r²SCAN+rVV10 gives a free-standing TiO2(001) thin film (rutile, P42/mnm, 10 cation layers) (2×2 cell, on both faces each of 4 O replaced by 2 F, 84 Å² cell) (remark: not checked against measurements; the k-mesh can miss a band edge) an E_vac − E_VBM averaged over both surfaces of 8.75 eV, a mean of the top- and bottom-surface EAs of 6.25 eV and a calculated energy gap (counting any surface states) of 2.50 eV.

ωB97M-V/SMD//B3LYP-D4 with no outer waters and a literature proton hydration energy predicts that H⁺ release from [Au(C2H3N3)(H2O)3]³⁺ to form [Au(C2H3N3)(OH)(H2O)2]²⁺ in aqueous solution (ligand, in any protonation state: 1,2,4-triazole) (remark: this method missed its lab check; the method's mean absolute error on like measurements is 4.1 log units) has a pK_a at 25 °C of -17.5 and a ΔG°_rxn(25 °C) of -100.0 kJ mol⁻¹.

dielectric-dependent range-separated hybrid r²SCAN gives Y on Mo's site beside an adatom of H in free-standing monolayer 2H-MoS2 a highest stable charge state of 1 e and a stable charge state, min. of -2 e.

ωB97M-V/C-PCM//B3LYP-D4 gives Ge–Ge bond scission by HF2⁻ in water for the germanium model cluster Ge(GeH3)(OH)2–GeH3 (2 extra explicit H2O, [etchant] = 1 M, direct route, no adduct) (remark: this method missed its lab check; ωB97M-V's barriers for Ge and SiGe are far above those from measured etch rates) a largest free energy barrier at 25 °C measured from the reactants or any preceding minimum of 115.3 kJ mol⁻¹ and a decadic logarithm of the Eyring–Polanyi rate per bond in s⁻¹ at 25 °C with etchant at 1 mol dm⁻³ of -7.4.

HSE06 + one-dimensional multiphonon theory gives the vacancy-silicon pair (V_O–Si_Hf) in monoclinic HfO2 (space group P21/c) (3-fold Hf-coordinated O site, mean distance 2.08 Å, total magnetic moment 1 μB for q = +1 and 0 μB for q = 0, metastable configuration for q = +1) (remark: one charge is never the lowest (negative U); the host also self-traps holes; depends on where the coupling is taken; such values missed their lab check badly, and real capture can be far faster) a direct MPE hole capture cross section at room temperature (initial charge 0) of 4.2e-23 cm², a direct MPE hole capture cross section at 150 K (initial charge 0) of 3.3e-24 cm², a direct MPE hole capture cross section at 450 K (initial charge 0) of 5.5e-22 cm², a Cp (300 K, direct multiphonon capture, defect charge q = 0 before capture) of 2.8e-16 cm³/s and an Ea(σp) near 300 K, q = 0 before capture of 0.14 eV.

DFT-r2SCAN gives an In atom (bonded to 4 O; to 5 O without the defect; 2.41 Å from the defect) at an O vacancy with one H 2.2 Å away (charge -1; as H on metal; the missing O was bonded to 2 In and 1 Zn; the metals nearest to the vacant site are In at 1.6 Å, Zn at 1.7 Å, In at 2.4 Å, Ga at 3.3 Å and In at 3.5 Å) in a-InGaZnO (In:Ga:Zn = 3:1:1) (remark: such values missed their lab check, which had only other elements; a learned potential made the glass; it may ionize in a larger cell; metals trap two of the electrons, and in HSE06 such forms are almost never as stable as charge +1) a QCC C_Q for In-115 of 362 MHz and a quadrupolar asymmetry parameter ηQ of 0.33.

LDA on PBEsol geometries gives randomly placed Ti atoms on Rh sites in cubic Rh (space group Fm-3m) (12.0 defects per 100 lattice sites) a g(EF), electronic density of states per atom at the Fermi level of 1.1 states/(eV atom).

r²SCAN+rVV10 on rev-vdW-DF2 geometries gives an ordered monolayer of the carboxylic acid C9H18O2 (R-COOH → RCOO* + H*, R = octyl, H* on a surface anion) on clean (110) facet of RuO2 (5.1 molecules per square nanometre, with 2 in the computational cell) (remark: not checked against measurements; r2SCAN+rVV10's magnetism here may be an artefact) a work function Φ of the uncoated substrate of 5.61 eV.

PBE0-D3(BJ)/SMD//B3LYP-D4 predicts that the aqueous cleavage of the Si-O bond of SiF-O at a corner of the cube Si8O12, whose other corners bear H (a cluster model of SiO2) by OH⁻ (3 additional explicit H₂O, etchant at 1 mol L⁻¹, associative reaction path) (remark: this method missed its lab check) has a largest free energy barrier at 25 °C measured from the reactants or any preceding minimum of 59.2 kJ mol⁻¹ and a decadic logarithm of the Eyring–Polanyi rate per bond in s⁻¹ at 25 °C with etchant at 1 mol dm⁻³ of 2.4.

RPBE on rescaled PBEsol geometries gives the (650) surface of cubic Ir (space group Fm-3m) (off-cut from (110), not reconstructed) (remark: not checked against measurements) a work function of 4.77 eV. Experiment gives Ir (fcc, Fm-3m) a work function of 5.27 eV.

r²SCAN on r²SCAN+rVV10 geometries predicts that 2H-MoTe2 (P63/mmc) with Se on 2.08% of the Te sites (5.4×10²⁰ cm⁻³) (bulk layered crystal, periodic array of neutral dopants, at the undoped r2SCAN+rVV10 lattice, no spin-orbit coupling) (remark: the same calculation in HSE06 missed its lab check) has a calculated shift in bandgap energy from the undoped to the doped crystal (host-like band edges) of 0.001 eV.

binary-encounter-Bethe (BEB) theory on Hartree-Fock orbitals with an ωB97M-V threshold predicts that gaseous CCl3Br (name: bromotrichloromethane) (remark: this method missed its lab check) has a maximum of the total ionization cross section σ_ion(E) for electron collisions of 14.4 Å².

HSE06-D3(BJ)//r²SCAN+rVV10 predicts that the etch step (*N)2(*NH)SiCl + HCl(g) + H2O(g) → (*N)(*NH)SiCl2 + *NH + H2O(g) (HCl breaking the Si-N back bond (to *N), with H2O as the proton's relay) on β-Si3N4(0001) (Cl: 6.0 nm⁻², NH: 6.0 nm⁻²) (lateral cell size: 1.50 nm²) (remark: one edge is a state of the slab's back) has a calculated pre-reaction bandgap of the thin slab with surface states of 4.97 eV, a slab HOMO energy vs. vacuum before the reaction step of -7.07 eV and a lowest unoccupied orbital energy of the initial slab on the absolute vacuum scale of -2.10 eV.

DFT-PBEsol predicts that interstitial titanium (Ti_i) diffusion in cubic CaF2 (space group Fm-3m) (path: the lowest for long-range travel, charge +2) (remark: not checked against measurements) has a migration energy of 3.22 eV and a migration volume ΔVm = ∂Em/∂P of 11.9 Å3.

optB88-vdW on rev-vdW-DF2 geometries predicts that an ordered monolayer of the carboxylic acid C12H25NO2 (R-COOH → RCOO* + ½ H2, R = 11-aminoundecyl) on pristine (111) facet of Ag (5.56 molecules per square nanometre, with 2 in the computational cell) (remark: not checked against measurements; noisy by about 0.05 eV) has a work function Φ of the uncoated substrate of 4.79 eV.

RPBE on rescaled r²SCAN geometries predicts that an added boron atom in amorphous Ta4N5 (in one cell, at the highest saddle of the easiest endless path, with nearby atoms N 1.43, Ta 2.16, Ta 2.28, Ta 2.52, Ta 2.64 Å away, without zero-point energy) (remark: not checked against measurements; for H in metallic glasses such barriers are mostly above the measured ones; a learned potential made the glass) has an activation energy for B permeation per atom, with respect to α-rhombohedral B of 2.36 eV and a diffusion energy barrier of 2.93 eV.